First-principles data

When Sb4GaNAs4 [I-4] is calculated with GGA-PBEsol, the volume is 23.4 Å³ per atom.
We ran SevenNet-0 (machine-learned potential) on Ba2CdSb2 [Cmc21] and found that its volume is 39.7 Å³ per atom.
When orthorhombic MgGeN2 [Pna21] is calculated with PET-OMAD-S+D3(BJ) (machine-learned potential), the volume is 11.6 Å³ per atom.
When Cd3HgZn2S6 [P3m1] is calculated with r2SCAN+D3(BJ), the volume is 23.1 Å³ per atom.
When SnSi7C2Ge6 [Imm2] is calculated with SG4, the volume is 18.2 Å³ per atom.
We ran r2SCAN+D3(BJ)-ATM on MgHfZrIn3 [I4/mmm] and found that its volume is 21.6 Å³ per atom.
We ran HSE on BaNbP2O8 [C2/m] (+0.75% strain applied along the [100] axis) and found that its volume is 14.8 Å³ per atom.
When MgHfIrAl [F-43m] is calculated with r²SCAN, the volume is 16.3 Å³ per atom.
We ran HSEsol on Y2Pd4AlGa3 [Amm2] and found that its volume is 17.9 Å³ per atom.
We ran r²SCAN on CsTlBa2Br6 [R3] and found that its volume is 45.5 Å³ per atom.
We ran rMS-RPBEl on LiLuC2O6 [R-3] and found that its volume is 11.2 Å³ per atom.
We ran OFR2 on HfZrNbN3 [P63mc] and found that its volume is 11.3 Å³ per atom.